First-principles data

MACE-MPA-0 (machine-learned potential) predicts that BaCaTiNbO6 [#47] (remark: doubtful: the cell and its end members may not have kept one structure) has a ΔE_mix vs. P4/mmm Ba2TiNbO6 and P4/mmm Ca2TiNbO6 of 8.039 meV/atom.